Ni3Si in Pm-3m, #221, vacancy-mediated migration of germanium, starting from Ge_Ni + V_Ni, lowest-energy pair with Ge moved to the Si site by optB86b-vdW on r²SCAN geometries (remark: the same calculation in r2SCAN missed its lab check; an upper bound) => E_a for diffusion at constant c_v 0.68 eV
CMo2 in Pbcn, #60, vacancy-mediated migration of niobium, substituting for Mo, with an Mo vacancy partner, cell setting a < c < b by RPBE on r²SCAN geometries (remark: the same calculation in r2SCAN missed its lab check) => E_a for diffusion at constant c_v 2.55 eV
AlOs in Pm-3m, #221, vacancy-mediated migration of cadmium, on the Os sublattice, in a pair with one Os vacancy by PBEsol on r²SCAN geometries (remark: the same calculation in r2SCAN missed its lab check; an upper bound) => E_a for diffusion at constant c_v 2.88 eV
NTa in P-62m, #189, vacancy-mediated migration of ruthenium, on the Ta sublattice, in a pair with one Ta vacancy by PBEsol on r²SCAN geometries (remark: the same calculation in r2SCAN missed its lab check; may not be converged with the cell's size) => E_a for diffusion at constant c_v 3.63 eV
Al3Ru2 in I4/mmm, #139, vacancy-mediated migration of hafnium, on the Al sublattice, in a pair with one Al vacancy by PBEsol on r²SCAN geometries (remark: the same calculation in r2SCAN missed its lab check; a lower, disordered structure isn't counted; an upper bound) => E_a for diffusion at constant c_v 1.35 eV
Mo3Si in Pm-3n, #223, vacancy-mediated migration of tungsten, on the Mo sublattice, in a pair with one Mo vacancy by RPBE on r²SCAN geometries (remark: the same calculation in r2SCAN missed its lab check; an upper bound) => E_a for diffusion at constant c_v 2.97 eV
Al3Nb in I4/mmm, #139, vacancy-mediated migration of tin, on the Al sublattice, in a pair with one Al vacancy by r2SCAN (remark: this method missed its lab check) => E_a for diffusion at constant c_v 0.71 eV
AlMo3 in Pm-3n, #223, vacancy-mediated migration of ruthenium, on the Mo sublattice, in a pair with one Mo vacancy by PBEsol on r²SCAN geometries (remark: the same calculation in r2SCAN missed its lab check; an upper bound) => E_a for diffusion at constant c_v 3.03 eV